Within r²SCAN, Rb2CoAgH6 in P-3m1, #164 is found to have a ΔHf of -0.20 eV per atom.